Computed values

When an interstitial Ir atom (Ir_{i}) in Si (total spin moment of 0 μB in the +1 charge state and 1 μB in the 0 charge state) is calculated with r2SCAN (remark: the spin is unsure; such values missed their lab check), the ΔE_rel at q = +1, initial geometry q = 0 is 0.07 eV, the electron–phonon coupling strength (Huang–Rhys factor) in charge state +1, from the geometry of charge state 0 is 4.9, the effective vibrational energy ħΩ of the charge +1 state along the +1/0 configuration coordinate is 13 meV, the ΔE_rel at q = 0, initial geometry q = +1 is 0.08 eV, the electron–phonon coupling strength (Huang–Rhys factor) in charge state 0, from the geometry of charge state +1 is 5.9 and the effective vibrational energy ħΩ of the charge 0 state along the +1/0 configuration coordinate is 13 meV.

We ran HISS on Si-site Rh (RhSi) in 4H-SiC [P63mc, hexagonal] (at the h site of Si, total magnetic moment 2 μ_B for q = -1 and 3 μ_B for q = -2) (remark: such values missed their lab check) and found that its ΔE_rel at q = -1, initial geometry q = -2 is 0.35 eV, its electron–phonon coupling strength (Huang–Rhys factor) in charge state -1, from the geometry of charge state -2 is 4.3, its effective vibrational energy ħΩ of the charge -1 state along the -1/-2 configuration coordinate is 73 meV, its ΔE_rel at q = -2, initial geometry q = -1 is 0.36 eV, its electron–phonon coupling strength (Huang–Rhys factor) in charge state -2, from the geometry of charge state -1 is 4.4 and its effective vibrational energy ħΩ of the charge -2 state along the -1/-2 configuration coordinate is 74 meV.